Computed values

Crystal & System & Functional & Remark & Log10 of the rate constant in s⁻¹ (200 °C) & Log10 of the rate constant in s⁻¹ (300 °C) & Log10 of the rate constant in s⁻¹ (400 °C) \\
\hline
near-surface outward diffusion of atomic N in the Si-terminated ZrSi2(021) slab & axes c < a < b, the most weakly bound atom of an adsorbed layer of 9.8 N atoms/nm² (6 per cell), with the others left on the surface, from its most stable site 2.58 to 5.16 Å deep to that up to 2.58 Å deep & r2SCAN+rVV10 + harmonic transition-state theory on rescaled rev-vdW-DF2 geometries and vibrations & not checked against measurements; the layer reconstructs the surface, and other reconstructions may be lower & 6.7 & 7.8 & 8.6 \\